TmZnSn2 in P4/nmm, No. 129; DFT (r2SCAN); shear modulus: 33.3 GPa; Young's modulus: 86.1 GPa; Poisson ratio: 0.29; density: 8.69 g/cm³; hydrostatic bulk modulus: 69.1 GPa; universal anisotropy index: 0.35
Mg2Pd3Au4 in C2/m, No. 12; DFT (r2SCAN); electrons per atom (filled shells, Pd 4d): 9.5; band centre from the Fermi level (filled shells, Pd 4d): -2.46 eV; electrons per atom (filled shells, Au 5d): 9.8; band centre from the Fermi level (filled shells, Au 5d): -4.59 eV
RbBaAsSe4 in P21/m, No. 11; hybrid DFT (HSE06); theoretical least direct gap: 1.79 eV; theoretical band gap with spin-orbit coupling: 1.79 eV
Sc3Pt2In3 in P-62m, No. 189; DFT (r2SCAN); width of hyperbolic range: 0.00 eV; mean interband ε2 from 800 to 2500 nm: 37
NbRh2Pt6 in P42/mnm, No. 136; DFT (r2SCAN); formation energy: -0.41 eV/atom
Cs2CdSnI6 in Fm-3m; r2SCAN+rVV10; nearest neighbours (Cd–I): 2.96 Å; nearest neighbours (Sn–I): 3.08 Å; nearest neighbours (Cs–I): 4.27 Å
Cu2NiSi in P4/mmm; DFT (r2SCAN); mean Bader charge (Cu): 0.00 e; mean Bader charge (Ni): -0.18 e; mean Bader charge (Si): 0.18 e
PtSiS in Pca21, No. 29; r2SCAN shifted to the HSE06 gap; refractive index at long wavelengths: 3.59; electronic permittivity: 12.9; refractive index at 589 nm: 4.23; birefringence at long wavelengths: 0.031; birefringence at 589 nm: 0.051; onset of direct absorption at 1 per μm: 2.29 eV
EuIr2Ga8 in Pbam; DFT (r2SCAN); nearest neighbours (Ir–Ga): 2.37 Å; nearest neighbours (Ga–Ga): 2.59 Å; nearest neighbours (Eu–Ga): 3.11 Å
LaCoRhSi2 in I-4m2, No. 119; DFT (r2SCAN); states at the Fermi level: 0.54 per eV per atom
LaPdTl in P-62m; DFT (r2SCAN); resistivity times mean free path along worst axis: 26.5 ×10⁻¹⁶ Ω m²
RhAuIn2 in P4/mmm; DFT (r2SCAN); electrons per atom (filled shells, In 5p): 2.1; band centre from the Fermi level (filled shells, In 5p): -4.35 eV
K2CaCdAs2 in P-4m2, No. 115; r2SCAN+rVV10; energy above hull: 0.0 meV/atom; cohesive energy: 2.76 eV/atom; density: 3.62 g/cm³
LiPdCl4 in P-1, No. 2; r2SCAN+rVV10; mean Bader charge (Li): 0.91 e; mean Bader charge (Pd): 0.95 e; mean Bader charge (Cl): -0.46 e
BaPd3Al5 in Cmcm, No. 63; DFT (r2SCAN); states at the Fermi level: 0.41 per eV per atom
Cs2CaCl3F in Immm; hybrid DFT (HSE06); theoretical least direct gap: 6.80 eV; theoretical band gap with spin-orbit coupling: 6.77 eV
Pt5Cu2Au in Pbam, No. 55; DFT (r2SCAN); absorption of a small sphere in water (400 to 700 nm): 15 μm²/μm³; absorption of a small sphere in water (700 to 1350 nm): 2.7 μm²/μm³
Sr2Ag3Sn4Ge in P-4m2, No. 115; DFT (r2SCAN); interband ε2 (0.5 eV): 87; interband ε2 (0.75 eV): 40; interband ε2 (1 eV): 23; interband ε2 (1.25 eV): 16; interband ε2 (1.5 eV): 14; interband ε2 (2 eV): 15
Na4Ga3Ge3O12(BH4) in P-43n, No. 218; DFT (r2SCAN); gap slope with pressure: 47.6 meV/GPa; theoretical gap slope with log volume: -2.54 eV; theoretical least direct gap slope with log volume: -2.54 eV; hydrostatic bulk modulus: 53.4 GPa
Sn2TeS in R-3m, No. 166; r2SCAN+rVV10; mean Bader basin volume (Sn): 23.8 Å³; mean Bader basin volume (Te): 36.5 Å³; mean Bader basin volume (S): 26.8 Å³
TlCuScCl6 in C2, No. 5; r2SCAN+U+rVV10; mean Bader basin volume (Tl): 31.8 Å³; mean Bader basin volume (Cu): 10.9 Å³; mean Bader basin volume (Sc): 9.7 Å³; mean Bader basin volume (Cl): 30.9 Å³
LaAt3 in Cmcm, No. 63; r2SCAN+rVV10 shifted to the HSE06 gap; refractive index at long wavelengths: 2.46; electronic permittivity: 6.06; refractive index at 589 nm: 2.66; birefringence at long wavelengths: 0.129; birefringence at 589 nm: 0.196; onset of direct absorption at 1 per μm: 2.75 eV
PbO (plumbous oxide) in P212121, No. 19; r2SCAN shifted to the HSE06 gap; refractive index at long wavelengths: 2.46; electronic permittivity: 6.06; refractive index at 589 nm: 2.65; birefringence at long wavelengths: 0.034; birefringence at 589 nm: 0.038; Abbe number: 8.8 [measured: PbO (phase not stated): refractive index = 2.51 (at 590 nm), size of the birefringence = 0.13]
Bi3MoO7 in C2; r2SCAN+U; electron effective mass: 3.80 m_e